Simulation summary

At the PBE+D3(BJ) level, VGaTe₄ (P2/m, no. 10) (-1% uniaxial strain along [001]) shows a lattice parameter a of 6.335 angstrom, a unit-cell edge length b of 3.376 angstrom, a cell parameter along the c axis of 7.199 angstrom, a mass per unit volume of 6.845 g cm⁻³, an average distance from each atom to its closest neighbor of 2.712 angstrom and a smallest first-neighbour distance of vanadium of 2.675 angstrom.
According to GGA-PBEsol, HfAl₂BaO₆ (Imm2, no. 44) has a lattice parameter a of 5.468 angstrom, a unit-cell edge length b of 7.505 angstrom, a cell parameter along the c axis of 5.309 angstrom, a mass per unit volume of 7.101 g cm⁻³ and an average distance from each atom to its closest neighbor of 1.989 angstrom.
At the GGA-PBEsol level, MoP (P-6m2) (+2.4% biaxial strain in the (0001) plane) shows a lattice parameter a of 3.286 angstrom, a cell parameter along the c axis of 3.126 angstrom, a mass per unit volume of 7.209 g cm⁻³, an average distance from each atom to its closest neighbor of 2.458 angstrom, a smallest first-neighbour distance of phosphorus of 2.458 angstrom and a longest P bond length in the first coordination shell of 2.458 angstrom. In experiments on unstrained MoP (WC type, P-6m2), a = 3.223, c = 3.191 Å. In experiments on unstrained MoP (hexagonal, P-6m2), the density is 7.34 g/cm³ (298 K).
At the rev-vdW-DF2 level, Mo₃WTe₈ (Imm2, no. 44) (-2.4% biaxial strain in the (001) plane) shows a lattice parameter a of 3.450 angstrom, a unit-cell edge length b of 27.46 angstrom, a cell parameter along the c axis of 6.176 angstrom, a mass per unit volume of 8.470 g cm⁻³, an average distance from each atom to its closest neighbor of 2.717 angstrom and a smallest first-neighbour distance of tungsten of 2.722 angstrom.
At the GGA-PBE level, GeSi₃ (Pm, no. 6) (-4.5% biaxial strain in the (001) plane) shows a lattice parameter a of 6.475 angstrom, a unit-cell edge length b of 3.747 angstrom, a cell parameter along the c axis of 9.796 angstrom, a mass per unit volume of 3.288 g cm⁻³, an average distance from each atom to its closest neighbor of 2.319 angstrom and a smallest first-neighbour distance of germanium of 2.347 angstrom.
According to GGA-PBE, GaAl₃Sb₄ (P-43m, no. 215) has a lattice parameter a of 6.228 angstrom, a mass per unit volume of 4.384 g cm⁻³, an average distance from each atom to its closest neighbor of 2.697 angstrom, a smallest first-neighbour distance of antimony of 2.697 angstrom and a longest Sb bond length in the first coordination shell of 2.697 angstrom.
According to GGA-PBEsol, LiInTe₂ (lithium indium ditelluride) (R3m, no. 160) (+2% biaxial strain in the (0001) plane) has a lattice parameter a of 4.598 angstrom, a cell parameter along the c axis of 21.35 angstrom, a mass per unit volume of 4.806 g cm⁻³, an average distance from each atom to its closest neighbor of 2.724 angstrom, a smallest first-neighbour distance of indium of 2.687 angstrom and a longest In bond length in the first coordination shell of 2.918 angstrom. When unstrained LiInTe2 (tetragonal, I-42d) is measured, the density is 4.87 g/cm³.
According to GGA-PBE, LiScF₄ (lithium scandium tetrafluoride) (R-3m, no. 166) (at 5 GPa) has a lattice parameter a of 3.666 angstrom, a cell parameter along the c axis of 16.55 angstrom, a mass per unit volume of 3.309 g cm⁻³, an average distance from each atom to its closest neighbor of 2.085 angstrom, a smallest first-neighbour distance of scandium of 1.975 angstrom and a longest Sc bond length in the first coordination shell of 2.183 angstrom.
At the GGA-PBE level, Li3RuNi3O8 (R-3m) shows a lattice parameter a of 5.907 angstrom, a cell parameter along the c axis of 14.34 angstrom, a mass per unit volume of 4.897 g cm⁻³ and an average distance from each atom to its closest neighbor of 1.982 angstrom.
According to GGA-PBEsol, AlGa₃P₂As₂ (P3m1, no. 156) has a lattice parameter a of 3.917 angstrom, a cell parameter along the c axis of 12.91 angstrom, a mass per unit volume of 4.338 g cm⁻³ and an average distance from each atom to its closest neighbor of 2.385 angstrom.
At the GGA-PBEsol level, ZrNb4N5 (Immm) shows a lattice parameter a of 3.113 angstrom, a unit-cell edge length b of 4.382 angstrom, a cell parameter along the c axis of 15.78 angstrom, a mass per unit volume of 8.223 g cm⁻³ and an average distance from each atom to its closest neighbor of 2.181 angstrom.
At the GGA-PBEsol level, Ga₂Fe₆C (P4/mmm, no. 123) shows a lattice parameter a of 3.759 angstrom, a cell parameter along the c axis of 6.994 angstrom, a mass per unit volume of 8.173 g cm⁻³, an average distance from each atom to its closest neighbor of 2.166 angstrom, a smallest first-neighbour distance of gallium of 2.558 angstrom and a longest Ga bond length in the first coordination shell of 2.662 angstrom.
At the GGA-PBEsol level, CuAgCo (P3m1, no. 156) (remark: not the ground state) shows a lattice parameter a of 2.639 angstrom, a cell parameter along the c axis of 6.454 angstrom, a mass per unit volume of 9.824 g cm⁻³ and an average distance from each atom to its closest neighbor of 2.531 angstrom.
At the PBE+U level, NiCuRb₂F₆ (Fm-3m, no. 225) shows a lattice parameter a of 8.284 angstrom.
At the PBE+D3(BJ) level, MoVS₂Se₂ (P-6m2, no. 187) shows a lattice parameter a of 3.207 angstrom, a cell parameter along the c axis of 12.26 angstrom, a mass per unit volume of 5.613 g cm⁻³, an average distance from each atom to its closest neighbor of 2.436 angstrom, a smallest first-neighbour distance of selenium of 2.461 angstrom and a longest Se bond length in the first coordination shell of 2.461 angstrom.
According to GGA-PBEsol, SnCaNa₂O₄ (C2/m, no. 12) (+1.6% biaxial strain in the (010) plane) has a lattice parameter a of 11.31 angstrom, a unit-cell edge length b of 3.237 angstrom, a cell parameter along the c axis of 5.816 angstrom, a mass per unit volume of 4.259 g cm⁻³, an average distance from each atom to its closest neighbor of 2.206 angstrom and a smallest first-neighbour distance of oxygen of 2.078 angstrom.
At the GGA-PBE level, CoAuSi4 (R-3m) (-0.8% biaxial strain in the (10-10) plane) shows a lattice parameter a of 3.926 angstrom, a cell parameter along the c axis of 20.69 angstrom, a mass per unit volume of 6.696 g cm⁻³, an average distance from each atom to its closest neighbor of 2.348 angstrom, a smallest first-neighbour distance of cobalt of 2.273 angstrom and a longest Co bond length in the first coordination shell of 2.379 angstrom.
According to GGA-PBEsol, Mo₄VSi₁₀ (I4/mmm, no. 139) (+1.6% uniaxial strain along [001]) has a lattice parameter a of 3.166 angstrom, a cell parameter along the c axis of 39.72 angstrom, a mass per unit volume of 5.968 g cm⁻³, an average distance from each atom to its closest neighbor of 2.581 angstrom, a smallest first-neighbour distance of vanadium of 2.567 angstrom and a longest V bond length in the first coordination shell of 2.603 angstrom.
According to GGA-PBE, AlGa₂N₃ (I-4m2, no. 119) has a lattice parameter a of 3.185 angstrom, a cell parameter along the c axis of 13.47 angstrom, a mass per unit volume of 5.068 g cm⁻³ and an average distance from each atom to its closest neighbor of 1.938 angstrom.
According to PBE+D3(BJ), Mn₂Sb₂Te₅ (P-3m1, no. 164) has a lattice parameter a of 4.140 angstrom, a cell parameter along the c axis of 16.69 angstrom, a mass per unit volume of 6.644 g cm⁻³, an average distance from each atom to its closest neighbor of 2.903 angstrom, a smallest first-neighbour distance of tellurium of 2.844 angstrom and a longest Te bond length in the first coordination shell of 3.167 angstrom.
At the rev-vdW-DF2 level, C (Fd-3m) shows a lattice parameter a of 3.569 angstrom, a mass per unit volume of 3.510 g cm⁻³, an average distance from each atom to its closest neighbor of 1.545 angstrom and a min. NN distance for C of 1.545 angstrom. When it is measured, a = 3.567 Å (diamond, 298 K, natural specimen, X-ray diffraction) and the density is 3.5 g/cm³ (diamond (bort)).
At the PBE+U level, OsMnSr₂O₆ (I4/m, no. 87) shows a lattice parameter a of 5.652 angstrom and a cell parameter along the c axis of 8.201 angstrom.
At the GGA-PBEsol level, W2MoSi6 (C222) shows a lattice parameter a of 4.576 angstrom, a unit-cell edge length b of 7.934 angstrom, a cell parameter along the c axis of 6.593 angstrom, a mass per unit volume of 8.771 g cm⁻³, an average distance from each atom to its closest neighbor of 2.556 angstrom and a smallest first-neighbour distance of molybdenum of 2.564 angstrom.
At the GGA-PBEsol level, tetragonal PbTiO3 (P4mm) (-3.6% biaxial strain in the (001) plane) shows a lattice parameter a of 3.735 angstrom, a cell parameter along the c axis of 4.707 angstrom, a mass per unit volume of 7.663 g cm⁻³, an average distance from each atom to its closest neighbor of 1.973 angstrom, a smallest first-neighbour distance of lead of 2.465 angstrom and a longest Pb bond length in the first coordination shell of 2.761 angstrom. In experiments on unstrained PbTiO3 (P4mm), the density is 7.9 g/cm³ (single crystal). In experiments on unstrained PbTiO3 (tetragonal perovskite (E2_1), P4mm), a = 3.9, c = 4.14 Å.